First-principles data

With HSE, we obtain for a substitutional cadmium atom (Cd(C)) in diamond (C) (charge +1, spin 3/2, about Td symmetry, nucleus: C with 4 C at 1.52 to 1.54 Å, 3.66 Å from the atom with the most spin, mean of 12 alike) an isotropic ¹³C hyperfine coupling constant of 2.19 MHz, a b(¹³C) (where A∥ = a + 2b) of 0.58 MHz, a Voronoi spin population of the atom of 0.010 electrons, a PAW-sphere s spin population of the atom of 0.001 electrons and an atomic p spin population ρp (PAW sphere) of 0.007 electrons. With PBEsol on HSE06 geometries, we obtain for a pair made of antisite carbon on the silicon sublattice and an aluminum substitutional on silicon (C(Si)–Al(Si)) in 4H-SiC [P6₃mc] (4H polytype, charge 0, spin 1/2, on the quasi-cubic site of Si and the quasi-cubic site of Si, about C1 symmetry, nucleus: C with 4 C at 1.59 to 1.68 Å, part of the defect, 1.59 Å from the atom with the most spin) an isotropic ¹³C hyperfine coupling constant of -9.09 MHz, a b(¹³C) (where A∥ = a + 2b) of 1.07 MHz and a Voronoi spin population of the atom of 0.004 electrons.